Calculated properties

When Ca4RuIrRh2N4 (Fmmm) is calculated with RPA@r2SCAN, the energy of mixing from Ca2IrRhN2 and Ca2RuRhN2 in the Pmmm structure is -8.287 meV/atom.